With LAK ΔSCF on r2SCAN geometries, we obtain for an O atom (of a hydroxyl; neighbours Zn at 1.95 Å (which has 4 O), Zn at 2.07 Å (4 O), In at 2.35 Å (6 O); H at 0.969 Å; 0.97 Å from the defect) at interstitial H (charge +1; as a hydroxyl; nearest metals Zn at 2.4 Å, Zn at 2.5 Å, In at 2.7 Å, Ga at 3.5 Å and In at 3.6 Å) in low-density a-InGaZnO4 (ρ = 5.24 g/cm³) (remark: a learned potential made the glass; without the cell's charged background, about 0.2 eV higher per unit of positive charge) an O 1s XPS binding energy shift vs. the mean over O atoms in the defect-free film of 2.17 eV.